{"compound": "SiH3N(CH3)2* → N(CH3)2* + SiH3* on I-precovered, Si-terminated NbSi2(10-12) (5.2 I/nm²)", "system": "1.53 nm² surface supercell", "method": "harmonic transition-state theory on optB88-vdW//rev-vdW-DF2", "remark": "the same calculation in rev-vdW-DF2 missed its lab check on clean surfaces' barriers; an adsorbed state may be short-lived; the layer rearranges into a higher form than its reference, and a lower one may exist; may be too fast, as any rise to the separated fragments isn't counted; further bonds break past the saddle", "log10 of the forward rate constant in s⁻¹ (200 °C)": -4.1, "log10 of the forward rate constant in s⁻¹ (300 °C)": -1.4, "log10 of the forward rate constant in s⁻¹ (400 °C)": 0.6}
{"compound": "amorphous multicomponent oxide with In, Ga and Zn cations in a mole ratio of 1:3:6", "system": "O atom (of a hydroxyl; neighbours Zn at 2.01 Å (which has 4 O), Zn at 2.01 Å (4 O), Ga at 2.03 Å (5 O); H at 0.997 Å; 1.0 Å from the defect) at interstitial H (charge +1; as a hydroxyl; nearest metals Zn at 2.3 Å, Zn at 2.4 Å, Ga at 2.5 Å, Zn at 2.6 Å and Ga at 2.7 Å)", "method": "r2SCAN ΔSCF", "remark": "a learned potential made the glass; without the cell's charged background, about 0.2 eV higher per unit of positive charge", "core-level O 1s binding-energy shift (relative to its element's mean in the defect-free film) [eV]": 1.02}